Computed values

Within PBEsol, CsLuInF7 in Amm2, #38 is found to have a G_H of 33.71 GPa, a VRH-averaged elastic modulus E of 87.49 GPa, a Poisson's ratio (Voigt–Reuss–Hill average) of 0.298, a longitudinal sound speed in the polycrystalline material of 4.545 km/s and a transverse sound velocity v_t of the polycrystalline aggregate of 2.439 km/s. Hf3Te2 in I4/mmm, #139 (under biaxial strain of +1.5% in the (001) plane) was studied in vdW-DF-C09, where its DOS within ~0.2 eV of E_F equals 0.563 states/eV per atom, its ΔE vs. the undeformed cell equals 7.294 meV per atom and its mean in-plane normal stress in the tension-positive convention equals 3.103 GPa. Zr2VB4 in Immm, #71 was studied in PET-OMAD-S (machine-learned potential), where its G_H equals 140.1 GPa, its VRH-averaged elastic modulus E equals 339.2 GPa, its Poisson's ratio (Voigt–Reuss–Hill average) equals 0.211, its longitudinal sound speed in the polycrystalline material equals 7.928 km/s, its transverse sound velocity v_t of the polycrystalline aggregate equals 4.797 km/s and its Θ_D (elastic) equals 714.6 K. WMoSn in I4/mmm, #139 (under biaxial strain of -1% in the (001) plane) was studied in CHGNet 0.3.0 (machine-learned potential) (remark: doubtful: it relaxed to a cell whose proportions differ from the given one's by over 8%; without LO-TO splitting), where its ω_max(Γ) equals 175 cm-1. Within PBEsol, GaAlN2 in P4/mmm, #123 (uniaxially strained by -3% along [100]) is found to have a calculated E_g of 0.92 eV. Within HSE06, Au2Al in P2_1/m, #11 is found to have a calculated E_g of 0.00 eV. As measured, Au2Al (phase not stated) has a band gap of 0 eV (metallic, no gap). Within WC, CsTl2I3 in P-3m1, #164 is found to have an average electron effective mass of 0.38 m₀. Co2Fe3 in C2/m was studied in LDA, where its DOS within ~0.2 eV of E_F equals 0.959 states/eV per atom, its spin polarisation near the Fermi level equals -54.33 % and its largest single-site spin moment (m_max) equals 2.528 Bohr magnetons. Within r2SCAN+D3(BJ), Rb2SeO2F4 in I4/mmm, #139 is found to have a lowest q = 0 optical phonon frequency ν_opt (minus sign if imaginary) of 74.22 cm-1, a mean clamped-ion dielectric constant of 2.186, a n_∞ (orientational average) of 1.479 and a birefringence Δn (n_e − n_o) of 0.023. Within PBEsol, Mn2N in Pnnm, #58 is found to have an enthalpy of formation of -0.41 eV per atom. Within PBEsol, IrGe2 in Fm-3m is found to have a lowest q = 0 optical phonon frequency ν_opt (minus sign if imaginary) of 168.2 cm-1. Within r2SCAN, Ta3W2Cu in P4/mmm, #123 (remark: without LO-TO splitting) is found to have an ω_max(Γ) of 191 cm-1. Within rigid-ion Morse (force field), Ti2SnO6 in Ima2, #46 is found to have a volume per atom of 17.5 Å3/atom. GeSiO4 in Cmmm (at 8 GPa) was studied in r2SCAN (remark: without LO-TO splitting), where its ω_max(Γ) equals 941 cm-1. Co2AlGe2 in P-3m1, #164 (under biaxial strain of +2% in the (0001) plane) was studied in PET-OMat-S (machine-learned potential) (remark: without LO-TO splitting), where its ω_max(Γ) equals 314 cm-1. Within PBEsol, Mg3ZnTe4 in P-43m is found to have a lattice thermal conductivity (κ_xx + κ_yy + κ_zz)/3 at room temperature of 8.163 W m-1 K-1 and a mean κ_lat of the monoisotopic crystal at room temperature of 8.421 W m-1 K-1.